crystal & space group & system & theory & remark & local magnetic moment on the solute atom [Bohr magnetons] & defect-induced change in total magnetic moment [Bohr magnetons] \\
\hline
Nb & - & vanadium on a lattice site next to a lattice vacancy, in the energetically most favorable arrangement on its migration route & PBEsol & - & 0.0 & 0.0 \\
theta-TaN & - & Sn–vacancy complex (Sn_{Ta}–V_{Ta}), in the energetically most favorable arrangement on its migration route & RPBE & not checked against measurements & 0.0 & 0.0 \\
hcp Co & P63/mmc & In on Co's site next to a vacancy of Co, in the lowest form on its migration path & RPBE & - & -0.1 & -3.9 \\